compound	space group	theory	remark	hole mass (harmonic mean over directions) [m_e]
OsGa2	Fddd, #70	GGA-PBEsol	-	0.194
PbSrPBr	R3m, #160	mBEEF	-	0.966
C4H6N4O3S2	P-1, #2	HSEsol	doubtful	6.691
P2Se3S	Cm	r2SCAN+D3(BJ)	-	0.257